DFT results

Q: What does PBEsol give for the (100) surface of KLaTiO4 (P4/nmm) (5.7 Å film)?
A: The EA is 1.9 eV.

Task: estimate the LDA result for ordered Si$_{0.5}$Ge$_{0.25}$Sn$_{0.25}$(11$\bar{2}$0) (R3m, rhombohedral) (8.2 Å film, hydrogen-capped).
Answer: EA 3.5 eV

Q: What does PBEsol give for ordered In$_{0.5}$Al$_{0.5}$P$_{0.5}$Sb$_{0.5}$(11$\bar{2}$0) (P3m1, trigonal) (8.5 Å film)?
A: The EA is 3.8 eV.

Task: estimate the r2SCAN result for the (001) surface of Mg3Zn2O5 (Immm) (15.1 Å film).
Answer: EA 4.1 eV

Task: estimate the PBE+D3(BJ) result for CaCd$_{2}$Sb$_{2}$(10$\bar{1}$1) (P$\bar{3}$m1, trigonal) (10.6 Å film).
Answer: EA 3.8 eV

Q: What does HSE06 give for a 2D sheet of ordered PdTe$_{0.5}$SeS$_{0.5}$ (remark: doubtful: the step to a band edge, which was taken from another method's bands, may not hold here)?
A: The EA is 3.9 eV.

Q: What does HSE06@PBE give for wurtzite gallium(III) phosphide(11$\bar{2}$0) (P6$_{3}$mc, hexagonal) (7.7 Å film)?
A: The EA is 3.5 eV.
In experiments on GaP (F-43m), the electron affinity is 4 eV (300 K).

Task: estimate the r2SCAN result for potassium iodide(110) (Pm$\bar{3}$m, cubic) (15.4 Å film).
Answer: EA 1.5 eV
Experimentally, KI (Fm-3m) has an electron affinity of 1.1 eV.

Task: estimate the PBEsol result for the (11-20) surface of HgZnSeTe (P3m1) (8.5 Å film).
Answer: EA 4.1 eV

Q: What does LDA give for a 2D sheet of r-boron nitride (2 layers) (remark: doubtful)?
A: The EA is 1.7 eV.
Measurements on BN (cubic, F-43m) find an electron affinity of -0.3 eV.

Q: What does PBEsol give for the (11-20) surface of PbGeCSi (R3m) (3.8 Å film)?
A: The EA is 4.0 eV.

Q: What does PBEsol give for zinc-blende aluminum antimonide(110) (19.6 Å film)?
A: The EA is 4.3 eV.
When the (110) surface of AlSb (F-43m) is measured, the electron affinity is 3.65 eV (single crystal, (110) face, photoelectric threshold minus gap).

Task: estimate the PBE result for InGaAlP$_{3}$(010) (Imm2, orthorhombic) (4.0 Å film).
Answer: EA 3.8 eV

Q: What does RPBE give for Al$_{4}$SiO$_{8}$(001) (C2/m, monoclinic) (22.1 Å film)?
A: The EA is 3.7 eV.

Task: estimate the r2SCAN result for ilmenite nickel(II) titanate(0001) (R$\bar{3}$, rhombohedral) (13.6 Å film) (remark: not the ground state).
Answer: EA 6.9 eV

Q: What does PBEsol give for CsLaCdN$_{2}$(100) (Cmc2$_{1}$, orthorhombic) (7.4 Å film)?
A: The EA is 2.3 eV.

Q: What does PBEsol give for the (11-20) surface of In2PBi (R3m) (8.8 Å film)?
A: The EA is 3.9 eV.

Task: estimate the PBE result for ordered Hg$_{0.8}$Zn$_{0.2}$Se(11$\bar{2}$0) (R3m, rhombohedral) (8.7 Å film).
Answer: EA 4.7 eV

Q: What does HSE06 give for a 2D sheet of MgGe$_{5}$O$_{6}$ (remark: doubtful)?
A: The EA is 2.8 eV.

Q: What does HSEsol give for B-tantala(001) (10.7 Å film)?
A: The EA is 5.2 eV.
Experiment gives Ta2O5 (phase not stated) an electron affinity of 3.3 eV.

Task: estimate the PBEsol result for a 2D sheet of W$_{2}$MoTe$_{2}$SSe$_{3}$ (remark: doubtful).
Answer: EA 3.5 eV

Q: What does rev-vdW-DF2 give for β-silicon nitride(0001) (P6$_{3}$/m, hexagonal) (7.3 Å film)?
A: The EA is 4.2 eV.
When Si3N4 (amorphous) is measured, the electron affinity is 2.1 eV.

Q: What does HSE06 give for a (100) thin film of Al$_{3}$P$_{2}$As (about 8 Å thick ({110} on the underlying cubic axes))?
A: The EA is 4.1 eV.

Q: What does PBE+D3(BJ) give for potassium aluminum tetrafluoride(100) (I$\bar{4}$m2, tetragonal) (11.0 Å film)?
A: The EA is 2.3 eV.